First-principles data

Crystal & Symmetry & Case & Theory & Remark & Result & experiment \\
\hline
ordered CdS0.6Te0.4 & Cm, monoclinic & N substituting for S (NS) (site 3 of 3), site fraction 1/9 & HSE06 hybrid DFT & - & calculated max. energy gap near E_F 1.117 eV; calculated energy gap between occupied and unoccupied states 0.000 eV & CdS0.6Te0.4 (alloy): optical gap 1.54 eV (film, direct allowed transition, Tauc plot) \\
N2O2Pt & R-3m, rhombohedral & Pd substituting for Pt (PdPt), site fraction 1/7 & CAM-B3LYP & - & calculated max. energy gap near E_F 5.850 eV; calculated energy gap between occupied and unoccupied states 5.850 eV & - \\
AsRhZr & F-43m, cubic & neutral vacancy on the As sublattice (VAs), 24-atom simulation cell & HSE06 hybrid DFT & - & calculated max. energy gap near E_F 0.567 eV; calculated energy gap between occupied and unoccupied states 0.000 eV & - \\
ordered Cd0.5Zn0.5Se0.25Te0.75 & C2, monoclinic & I substituting for Te (ITe) (site 1 of 2), site fraction 1/12 & HSE06 hybrid DFT & - & calculated max. energy gap near E_F 1.626 eV; calculated energy gap between occupied and unoccupied states 0.000 eV & - \\
B4PAs2Sb & Cm & neutral P-on-Sb antisite, 48-atom cell & r²SCAN+D4 & doubtful: the cell isn't fully relaxed & calculated max. energy gap near E_F 1.030 eV; calculated energy gap between occupied and unoccupied states 1.030 eV & - \\
FeI4Rb2 & P2_1, monoclinic & Br substituting for I (BrI) (site 1 of 4), site fraction 1/16 & HSE06 hybrid DFT & doubtful & calculated max. energy gap near E_F 3.334 eV & - \\
KNaPb2Br6 & R3 & - & HSE06 hybrid DFT & - & calculated max. energy gap near E_F 3.507 eV; calculated energy gap between occupied and unoccupied states 3.507 eV & - \\
Ca2GeSiN4 & I-4 & Bi substituting for Si, 1 in 4 & HSE06 hybrid DFT & - & calculated max. energy gap near E_F 1.396 eV; calculated energy gap between occupied and unoccupied states 0.987 eV; cell spin magnetic moment 1 μB; maximum local spin moment 0.167 μB & - \\
ordered Mg0.4Cd0.4Zn0.2Te & Cm, monoclinic & - & DFT-LDA & - & calculated max. energy gap near E_F 0.883 eV; calculated energy gap between occupied and unoccupied states 0.883 eV & - \\
ordered In0.625Al0.375P & Cm, monoclinic & neutral vacancy on the In sublattice (VIn) (site 3 of 5), 32-atom simulation cell & GAM & doubtful: the moment doesn't fit the electron count, so bands are partly filled on this k-mesh & calculated max. energy gap near E_F 1.439 eV; calculated energy gap between occupied and unoccupied states 0.000 eV & - \\
Al3P2Sb & I-4m2 & - & DFT (PBEsol) & - & calculated max. energy gap near E_F 0.921 eV; calculated energy gap between occupied and unoccupied states 0.921 eV & - \\
Ba7OSb4 & C2/m, monoclinic & neutral vacancy on the Sb sublattice (VSb) (8-fold site), 36-atom simulation cell & HSE06 hybrid DFT & - & calculated max. energy gap near E_F 0.762 eV; calculated energy gap between occupied and unoccupied states 0.000 eV & - \\
Mg2Co3CuO8 & R3m & - & optB88-vdW & - & calculated max. energy gap near E_F 0.468 eV; calculated energy gap between occupied and unoccupied states 0.000 eV & - \\
Al2B2CaO7 & R32, rhombohedral & - & HISS & - & calculated max. energy gap near E_F 7.473 eV; calculated energy gap between occupied and unoccupied states 7.473 eV & - \\
ordered Ga0.4Al0.6P0.8As0.2 & Imm2, orthorhombic & neutral As on the Al site (AsAl) (site 2 of 3), 30-atom simulation cell & PBEsol+D3(BJ) & - & calculated max. energy gap near E_F 0.423 eV & - \\
LiH3Se2O6 & P1 & neutral H vacancy (site 2 of 3), 72-atom cell & GW (G₀W₀@r²SCAN) & - & calculated max. energy gap near E_F 3.785 eV; calculated energy gap between occupied and unoccupied states 3.218 eV & undoped LiH3Se2O6 (Pc): optical gap 4.9 eV (single crystal, 298 K, approximate value, optical absorption edge) \\